MS2 run on hexagonal VSe (vanadium monoselenide) (space group P63/mmc, #194) (remark: not the ground state) finished: net spin moment = 1.4 μB/atom